First-principles data

native copper oxide, modeled as Cu$_2$O(100) with 5.6 bridging OH groups per nm², versus amorphous SiO$_2$ with 4.1 OH groups per nm², initial uptake of (ethylcyclopentadienyl)(pyrrolyl)ruthenium with no inhibitor, precursor gas at 10 Pa; transition-state theory on HSE06-D3(BJ)//r²SCAN+rVV10 (no better than guessing on published processes) (remark: r2SCAN+rVV10 missed its lab check on sticking probabilities; first steps on ideal surfaces, not a film's selectivity; one patch of a glass that a learned potential made; the limits are for a further step that takes 1 s or no time; the slab has a lower form; this approach missed its lab check on selectivity; uptake on SiO2 is rough; uptake on oxidised Cu may be too high); lower limit of log10 of the uptake rate on oxidised Cu over that on SiO2 (150 °C): -10.1; lower limit of log10 of the uptake rate on oxidised Cu over that on SiO2 (250 °C): -9.2; upper limit of log10 of the uptake rate on oxidised Cu over that on SiO2 (150 °C): 6.2; upper limit of log10 of the uptake rate on oxidised Cu over that on SiO2 (250 °C): -4.1